DFT results

compound  space group  system  functional  remark  ⁹³Nb quadrupolar coupling constant (C_Q) [MHz]  electric field gradient asymmetry parameter
monoclinic zirconium dioxide  -  Nb_Zr center, charge -1, spin 1, about C1 symmetry, nucleus: Nb with 7 O at 2.11 to 2.28 Å, part of the defect and with the most spin  HSE06  not checked against measurements; the sign means little, as η is near 1  42.6  0.92
monoclinic HfO2  P21/c  Mg on Hf's site next to Nb on Hf's site, charge 0, spin 1/2, about C1 symmetry, nucleus: Nb with 7 O at 1.84 to 2.31 Å, part of the defect, 4.24 Å from the atom with the most spin  HSE06  not checked against measurements; this charge is never the stable one  -52.1  0.53